Simulation summary

Calculations on Ba on Hf's site next to Nb on Hf's site in monoclinic HfO2 (P21/c) (charge 0, spin 1/2, about C1 symmetry, nucleus: Hf with 7 O at 2.03 to 2.22 Å, 2.17 Å from the atom with the most spin) with PBEsol on HSE06 geometries (remark: this charge is never the stable one; the isotropic part lacks core polarization) yield a Hf-177 isotropic HFCC of -8.59 MHz and a ¹⁷⁷Hf dipolar HFC A_dip (A∥ = A_iso + 2A_dip) of -0.43 MHz.